Simulation summary

ωB97X-D3(BJ) run on intermediate in the gas-phase formation of TiH2I2 and BH2I from TiHI3 and BH3 via ligand exchange, S = 0, new bonds formed and old bonds not yet broken finished: d(Ti–I) for the bond broken by the reaction = 2.72 Å, Ti-I Mayer bond order (bond broken by the reaction) = 0.67, d(B–H) for the bond broken by the reaction = 1.25 Å, B-H Mayer bond order (bond broken by the reaction) = 0.72, titanium–hydrogen distance for the bond that the reaction forms = 1.96 Å, Mayer bond order for the titanium–hydrogen bond established in the course of the reaction = 0.24